Calculated properties

## Zn2PBr (space group I-42d, No. 122), ε_[001] = -1.5%, uniaxial
HSE06 results
calculated smallest direct gap: 2.905 eV

## scheelite-type LaAsO4
PBEsol results
remark: without LO-TO splitting
highest zone-center phonon: 804 cm⁻¹

## InGa3P2As2 (space group R3m)
MACE-MPA-0 (machine-learned potential) results
lowest optical phonon at the zone centre (negative if imaginary): 44.16 cm⁻¹

## LaEr2Ga (space group P4/mmm, No. 123)
r2SCAN+SOC results
largest spin moment on one atom: 2.743 μB
largest orbital moment on one atom, in size: 1.057 μB

## ordered Ta0.5Nb0.5W (space group C2/m, No. 12)
SevenNet-l3i5 (machine-learned potential) results
lowest optical phonon at the zone centre (negative if imaginary): 91.62 cm⁻¹

## LiIrSe2 (space group P-3m1, No. 164), with the lattice vectors of LiIrS2
r2SCAN results
remark: doubtful
static dielectric constant: 16.8

## CsRbH2I4 (space group I422, No. 97)
HSE06 results
remark: without LO-TO splitting
highest zone-center phonon: 682 cm⁻¹

## Ga4PAs2Sb (space group Pmm2, No. 25)
r2SCAN results
density: 5.141 g/cm³
mean distance to the nearest neighbour: 2.435 Å
lattice constant a: 4.053 Å
lattice constant b: 8.119 Å
lattice constant c: 5.706 Å
mean distance from the Ga site to its 4 nearest neighbours: 2.483 Å